DFT results

[r2SCAN+rVV10, at 0 K, by one route] K2MnBr5 (space group I4mm): spontaneous polarisation = 18.5 μC/cm²
[r2SCAN, at 0 K, by one route] TlBiO3 (space group R3c): spontaneous polarisation = 38.0 μC/cm²
[r2SCAN, at 0 K, by one route] CuMg2AlSe4 (space group I-42m): spontaneous polarisation = 0 μC/cm²
[r2SCAN+rVV10, at 0 K, by one route] Mg3ZnO4 (space group Cm): spontaneous polarisation = 76.6 μC/cm²
[r2SCAN, at 0 K, by one route] CdBeSe2 (space group Pna21): spontaneous polarisation = 58.4 μC/cm²
[r2SCAN, at 0 K, by one route] AgHg2InS4 (space group Pmn21): spontaneous polarisation = 53.1 μC/cm²
[r2SCAN, at 0 K, by one route] CuZn2GaS4 (space group I-42m): spontaneous polarisation = 0 μC/cm²
[r2SCAN, at 0 K, by one route] LiYMgMoO6 (space group P21): spontaneous polarisation = 47.0 μC/cm²
[r2SCAN, at 0 K, by one route] ordered Mg0.8Cd0.2Se (space group P3m1): spontaneous polarisation = 49.9 μC/cm²
[r2SCAN+rVV10, at 0 K, by one route] ScGaO3 (space group P63cm): spontaneous polarisation = 8.6 μC/cm²